an N dangling bond (backed by three Ga) near the interface of SiO2 on the polar faces of GaN, 0.9 Å into the GaN from interface 2, the N face, (000-1), of GaN against SiO2, total charge 0, reaction: N-H + H′2 → N-H′ + HH′; HISS (remark: one path at one site in one model; an end point may not be fully relaxed; not checked against measurements); E(initial) w.r.t. isolated passivated site (q = 0) + gas-phase H2: 0.01 eV; transition-state energy relative to the isolated neutral passivated site and gas-phase H2: 2.60 eV; final-state energy relative to the isolated neutral passivated site and gas-phase H2: 0.01 eV